When thermally activated atomic layer deposition of NiAl on the Al termination of NiAl(100) by alternating exposure to Ni(N,N,N',N'-tetramethylethylenediamine)Cl2 and then AlH(CH3)2 (doses: 10 Pa for 2 s then 100 Pa for 10 s, with 5 s purges, tmeda: tetramethylethylenediamine) is calculated with a mean-field microkinetic model on rev-vdW-DF2 (worse than guessing on published processes) (remark: this model missed its lab check; growth from the precursor alone may be false; the precursor already loosens a ligand as it lands; the model has no sink for the precursor's carbon, so any that stays limits growth; saturation is unsure, as dense layers rebuild the surface; the cycles deposit an excess of the co-reactant's metal, with solid C favoured; the co-reactant alone keeps depositing its own metal), the net areal density of Al atoms added per cycle at 400 °C is 1e+06 atoms/nm² and the net areal density of Ni atoms added per cycle at 400 °C is 0.010 atoms/nm².
When thermal ALD of Al3Ti on Al-terminated Al3Ti(110) from Ti(CH3CH(CH3)O)4, then Al(N(CH3)2)3, then H2 (doses: 10 Pa for 2 s then 100 Pa for 10 s then 100 Pa for 10 s, with 5 s purges) is calculated with a mean-field microkinetic model on rev-vdW-DF2 (worse than guessing on published processes) (remark: this model missed its lab check; the model has no sink for the precursor's carbon, so any that stays limits growth; saturation is unsure, as dense layers rebuild the surface; no growth of Al3Ti, with solid AlN favoured; that may be false, as this functional puts deposition too far uphill; not yet steady), the net areal density of Al atoms added per cycle at 300 °C is 0.011 atoms/nm² and the net areal density of Al atoms added per cycle at 400 °C is 0.48 atoms/nm².
We ran a mean-field microkinetic model on rev-vdW-DF2 (worse than guessing on published processes) on thermally activated (plasma-free) ALD of Ni2Al3 on Ni2Al3(10-11) with Al termination, exposures in the order Ni(CO)4, Al(CH3)2Cl, H2 (doses: 10 Pa for 2 s then 100 Pa for 10 s then 100 Pa for 10 s, with 5 s purges) (remark: this model missed its lab check; growth from the precursor alone may be false; the model has no sink for the precursor's carbon, so any that stays limits growth; no growth of Ni2Al3, with solid C favoured; that may be false, as this functional puts deposition too far uphill; the precursor alone deposits more if its residues can form a compound; a gap in growth may be false, as a full layer can jam in the model) and found that its net areal density of Al atoms added per cycle at 300 °C is 0.00 atoms/nm² and its net areal density of Ni atoms added per cycle at 300 °C is 0.00 atoms/nm².
When thermal ALD of CuAl on Al/Cu-terminated η2-CuAl(001) (axes b < c < a) from [Cu(iPr-amd)]2, then Al(C2H5)3 (doses: 10 Pa for 2 s then 100 Pa for 10 s, with 5 s purges, iPr-amd: N,N'-diisopropylacetamidinate) is calculated with a mean-field microkinetic model on r2SCAN+rVV10//rev-vdW-DF2 (worse than guessing on published processes) (remark: this model missed its lab check; growth from the precursor alone may be false; the precursor already loosens a ligand as it lands; the model has no sink for the precursor's carbon, so any that stays limits growth; no growth of CuAl, with solid C favoured; that may be false, as this functional puts deposition too far uphill; the co-reactant alone keeps depositing its own metal), the net areal density of Al atoms added per cycle at 300 °C is 0.0085 atoms/nm² and the net areal density of Cu atoms added per cycle at 300 °C is 0.00 atoms/nm².
We ran a mean-field microkinetic model on RPBE//rev-vdW-DF2 (worse than guessing on published processes) on thermal ALD of TiAl on Al-terminated γ-TiAl(110) from TiBr4, then Al(CH3)3 (doses: 10 Pa for 2 s then 100 Pa for 10 s, with 5 s purges) (remark: this model missed its lab check; saturation is unsure, as dense layers rebuild the surface; the cycles deposit an excess of the co-reactant's metal, with solid C favoured; the co-reactant alone keeps depositing its own metal; not yet steady) and found that its net areal density of Al atoms added per cycle at 400 °C is 1.7 atoms/nm² and its net areal density of Ti atoms added per cycle at 400 °C is 0.00 atoms/nm².
We ran a mean-field microkinetic model on RPBE//rev-vdW-DF2 (worse than guessing on published processes) on thermal ALD of RuAl on Al/Ru-terminated RuAl(110) from Ru(dmbd)(CO)3, then Al(C2H5)3 (doses: 10 Pa for 2 s then 100 Pa for 10 s, with 5 s purges, dmbd: 2,3-dimethylbutadiene) (remark: this model missed its lab check; the model has no sink for the precursor's carbon, so any that stays limits growth; no growth of RuAl, with solid C favoured; that may be false, as this functional puts deposition too far uphill) and found that its net areal density of Al atoms added per cycle at 100 °C is 0.00 atoms/nm², its net areal density of Ru atoms added per cycle at 100 °C is 0.00 atoms/nm², its net areal density of Al atoms added per cycle at 200 °C is 0.011 atoms/nm², its net areal density of Ru atoms added per cycle at 200 °C is 0.0055 atoms/nm², its net areal density of Al atoms added per cycle at 400 °C is 0.00 atoms/nm² and its net areal density of Ru atoms added per cycle at 400 °C is 0.00 atoms/nm².
We ran a mean-field microkinetic model on optB88-vdW//rev-vdW-DF2 (worse than guessing on published processes) on thermal ALD of CuAl2 on Al-terminated θ-CuAl2(001) from [Cu(Me-amd)]2, then AlH(CH3)2 (doses: 10 Pa for 2 s then 100 Pa for 10 s, with 5 s purges, Me-amd: N,N'-dimethylacetamidinate) (remark: this model missed its lab check; growth from the precursor alone may be false; the precursor already loosens a ligand as it lands; the model has no sink for the precursor's carbon, so any that stays limits growth; saturation is unsure, as dense layers rebuild the surface; the cycles deposit an excess of the co-reactant's metal, off the film's composition, with solid AlN favoured; the co-reactant alone keeps depositing its own metal) and found that its net areal density of Al atoms added per cycle at 400 °C is 37000 atoms/nm² and its net areal density of Cu atoms added per cycle at 400 °C is 0.67 atoms/nm².
When CoAl growth by thermal ALD (CoCl2 → Al(CH3CH(CH2)CH3)3) on CoAl(110) with Al/Co termination (doses: 10 Pa for 2 s then 100 Pa for 10 s, with 5 s purges) is calculated with a mean-field microkinetic model on r2SCAN+rVV10//rev-vdW-DF2 (worse than guessing on published processes) (remark: this model missed its lab check; growth may be false or begin too cold, as the functionals may put it too far downhill; growth from the precursor alone may be false; the slab's lower magnetic state isn't used; self-limited growth, off the film's composition, with solid C favoured; not yet steady), the net areal density of Al atoms added per cycle at 200 °C is 0.0052 atoms/nm² and the net areal density of Co atoms added per cycle at 200 °C is 0.48 atoms/nm².